Calculated properties

Within r2SCAN+SOC, Ba2OSe (I-42d, #122) is found to have a r2SCAN gap with SOC of 2.89 eV.
Within r²SCAN, Sr2ZnBiN (P4/mmm, #123) is found to have a volume-normalised absorption cross-section of a small spherical particle in water over 400–700 nm of 17 μm²/μm³ and a volume-normalised absorption cross-section of a small spherical particle in water over 700–1350 nm of 6.7 μm²/μm³.
Within r2SCAN+rVV10 shifted to the HSE06 gap, Nd2(C3H2O6)3·6H2O (R32, #155) (remark: 4f levels left out) is found to have a direct absorption onset at α = 1 μm⁻¹ of 5.86 eV, a calculated E_onset − E_g of 0.02 eV, a direct absorption onset at α = 10 μm⁻¹ of 7.11 eV, an α_direct at λ = 589 nm of 0.00 per μm and a photovoltaic efficiency limit of a 0.5 μm film from direct optical transitions of 0.0 %.
Cs2Na(CO3)2 (R-3m, #166) was studied in r²SCAN, where its 5p-projected electron count per Cs site in the occupied bands equals 5.9, its E_F-referenced center of mass of the occupied Cs 5p partial DOS equals -6.80 eV, its 2p-projected electron count per C site in the occupied bands equals 1.4, its E_F-referenced center of mass of the occupied C 2p partial DOS equals -5.91 eV, its 2p-projected electron count per O site in the occupied bands equals 4.8 and its E_F-referenced center of mass of the occupied O 2p partial DOS equals -3.18 eV.
ScPt2Ga (P63/mmc, #194) was studied in r²SCAN, where its minimum Pt–Ga interatomic distance equals 2.58 Å and its minimum Sc–Pt interatomic distance equals 2.83 Å.
Within r2SCAN+rVV10 shifted to the HSE06 gap, Cd2PbSb2 (P-3m1, #164) is found to have a calculated E_onset − E_g of 0.49 eV, a direct absorption onset at α = 10 μm⁻¹ of 1.08 eV, an α_direct at λ = 589 nm of 140 per μm and a photovoltaic efficiency limit of a 0.5 μm film from direct optical transitions of 4.7 %.
Within r²SCAN, AgAu2Zn4 (P21/m, #11) is found to have a N(E_F) of 0.22 per eV per atom.
DyFe4Al8 (I4/mmm, #139) was studied in r²SCAN, where its volume-normalised absorption cross-section of a small spherical particle in water over 400–700 nm equals 15 μm²/μm³ and its volume-normalised absorption cross-section of a small spherical particle in water over 700–1350 nm equals 5.6 μm²/μm³.